V_O with added S near the a-SiO2/a-InGaZnO4 interface (model 2), z = 1.2 Å into amorphous InGaZnO4, with z = 0 at interface 1 by HISS (remark: one site in one model; the defect moves or rebonds away from this site; a nearby site is lower; a lower structure may be missing; its depth differs with its charge; not checked against measurements) => passivation reaction energy (negative if exothermic) exchanging atoms with orthorhombic S8 (Fermi level at mid-gap of amorphous InGaZnO4) 0.57 eV, E_pass for H2S passivation with H2 evolution, negative if exothermic, E_F = midgap of amorphous InGaZnO4 1.06 eV